rVV10 gives monoclinic RhMnO4 (P2_1) a mean distance from the Rh site to its 6 nearest neighbours of 2.021 Å.

DFT (r2SCAN) predicts that monoclinic RhCaSr2S6 (P2_1/c) has a mean distance from the Rh site to its 6 nearest neighbours of 2.431 Å.

DFT (r2SCAN) predicts that Ba4RhAu (C2/m) has a mean distance from the Rh site to its 6 nearest neighbours of 3.078 Å.